Simulation summary

With DFT-r2SCAN, we obtain for an O atom (bonded to 1 In and 2 Zn; 2.77 Å from the defect) at interstitial H (charge -1; as a hydroxyl; nearest metals In at 2.4 Å, In at 2.5 Å, Zn at 2.6 Å, Zn at 2.8 Å and In at 3.0 Å) in amorphous In-Zn oxide (In:Zn = 1:3) (remark: such values missed their lab check; a learned potential made the glass; it may ionize in a larger cell; metals trap two of the electrons, and in HSE06 such forms are almost never as stable as charge +1) a ¹⁷O NMR quadrupolar coupling parameter C_Q of -2.58 MHz and a η (EFG) of 0.83.
Calculations on an O atom (bonded to 3 Ga and 1 Zn; 3.87 Å from the defect) at interstitial H (charge +1; as a hydroxyl; nearest metals Zn at 2.2 Å, Zn at 2.4 Å, In at 2.6 Å, Zn at 2.6 Å and Ga at 2.9 Å) in amorphous phase of In-Ga-Zn-O with 1:3:2 cation stoichiometry with LAK on r²SCAN geometries (remark: such values missed their lab check; a learned potential made the glass) yield a ¹⁷O NMR quadrupolar coupling parameter C_Q of -2.12 MHz.
Calculations on an O atom (bonded to 2 Ga and 1 Zn; 3.06 Å from the defect) (the lower in coupling of 2 such) at interstitial H (charge +1; as a hydroxyl; nearest metals Zn at 2.4 Å, Zn at 2.5 Å, Ga at 2.6 Å, Zn at 2.7 Å and Ga at 3.4 Å) in amorphous Ga-Zn oxide (Ga:Zn = 1:2) with DFT-r2SCAN (remark: such values missed their lab check; a learned potential made the glass; includes a lasting rearrangement of the glass) yield a ¹⁷O NMR quadrupolar coupling parameter C_Q of 4.19 MHz and a η (EFG) of 0.57.
With HSE06 on r²SCAN geometries, we obtain for an O atom (neighbours In at 2.20 Å (which has 6 O), In at 2.22 Å (6 O), In at 2.23 Å (5 O), In at 2.28 Å (5 O); 2.51 Å from the defect) at interstitial H (charge -1; as H on metal; nearest metals In at 1.9 Å, In at 1.9 Å, Ga at 3.2 Å, Ga at 3.3 Å and Ga at 3.3 Å) in amorphous phase of In-Ga-Zn-O with 3:1:1 cation stoichiometry (remark: such values missed their lab check; a learned potential made the glass; usually not the lowest form at this charge) a ¹⁷O NMR quadrupolar coupling parameter C_Q of 2.09 MHz and a η (EFG) of 0.59.
Calculations on an O atom (bonded to 4 Zn; 2.97 Å from the defect) at an O vacancy holding one H (charge +1; as H on metal; the missing O was bonded to 4 Zn; nearest metals Zn at 1.9 Å, Zn at 2.0 Å, Zn at 2.1 Å, Zn at 3.1 Å and Zn at 3.1 Å) in amorphous In-Zn oxide (In:Zn = 1:5) with LAK on r²SCAN geometries (remark: such values missed their lab check; a learned potential made the glass; the sign means little, as η is near 1) yield a ¹⁷O NMR quadrupolar coupling parameter C_Q of 2.21 MHz.
With LAK on r²SCAN geometries, we obtain for an O atom (bonded to 2 Ga and 1 Zn at 1.85 to 1.89 Å) in amorphous In-Ga-Zn oxide (In:Ga:Zn = 1:2:1) (defect-free, quenched sample 7) (remark: such values missed their lab check; a learned potential made the glass) a ¹⁷O NMR quadrupolar coupling parameter C_Q of 4.79 MHz.
With HSE06 on r²SCAN geometries, we obtain for an O atom (bonded to 3 In and 1 Zn; 3.19 Å from the defect) at an O vacancy (charge 0; the missing O was bonded to 2 In and 2 Zn; nearest metals In at 1.8 Å, In at 1.9 Å, Zn at 2.0 Å, Zn at 2.6 Å and Ga at 3.7 Å) in amorphous phase of In-Ga-Zn-O with 5:1:6 cation stoichiometry (remark: such values missed their lab check; a learned potential made the glass) a ¹⁷O NMR quadrupolar coupling parameter C_Q of -1.52 MHz.
With LAK on r²SCAN geometries, we obtain for an O atom (bonded to 3 In and 1 Zn; to 3 In without the defect; 3.67 Å from the defect) at interstitial H (charge +1; as a hydroxyl; nearest metals Zn at 2.5 Å, Zn at 2.5 Å, Zn at 2.6 Å, In at 2.7 Å and In at 3.2 Å) in amorphous In-Ga-Zn oxide (In:Ga:Zn = 2:1:3) (remark: such values missed their lab check; a learned potential made the glass; includes a lasting rearrangement of the glass) a ¹⁷O NMR quadrupolar coupling parameter C_Q of 1.08 MHz.
With LAK on r²SCAN geometries, we obtain for an O atom (bonded to 2 Ga and 1 Zn at 1.86 to 1.92 Å) in amorphous Ga-Zn-O with Ga:Zn = 2:1 (quenched sample no. 5, free of defects) (remark: such values missed their lab check; a learned potential made the glass) a ¹⁷O NMR quadrupolar coupling parameter C_Q of 2.43 MHz.
With LAK on r²SCAN geometries, we obtain for an O atom (bonded to 1 In, 1 Ga and 1 Zn; 3.80 Å from the defect) at interstitial H (charge +1; as a hydroxyl; nearest metals Zn at 2.4 Å, In at 2.6 Å, In at 2.7 Å, Zn at 2.9 Å and Zn at 3.0 Å) in amorphous phase of In-Ga-Zn-O with 1:1:2 cation stoichiometry (remark: such values missed their lab check; a learned potential made the glass) a ¹⁷O NMR quadrupolar coupling parameter C_Q of 3.09 MHz.
Calculations on an O atom (bonded to 1 In and 2 Ga; 3.52 Å from the defect) at an O vacancy holding one H (charge +1; as H on metal; the missing O was bonded to 1 In and 2 Ga; nearest metals Ga at 2.0 Å, In at 2.1 Å, Ga at 2.2 Å, Ga at 3.1 Å and In at 3.6 Å) in amorphous phase of In-Ga-Zn-O with 1:4:1 cation stoichiometry with DFT-r2SCAN (remark: such values missed their lab check; a learned potential made the glass) yield a ¹⁷O NMR quadrupolar coupling parameter C_Q of 4.99 MHz and a η (EFG) of 0.41.
Calculations on an O atom (bonded to 1 In and 2 Zn; 3.73 Å from the defect) at interstitial H (charge -1; as a hydroxyl; nearest metals Zn at 2.3 Å, In at 2.4 Å, Zn at 2.5 Å, Zn at 2.6 Å and In at 3.1 Å) in amorphous In-Zn-O with In:Zn = 1:2 with HSE06 on r²SCAN geometries (remark: such values missed their lab check; a learned potential made the glass; it may ionize in a larger cell; metals trap two of the electrons, and in HSE06 such forms are almost never as stable as charge +1; includes a lasting rearrangement of the glass) yield a ¹⁷O NMR quadrupolar coupling parameter C_Q of 4.79 MHz.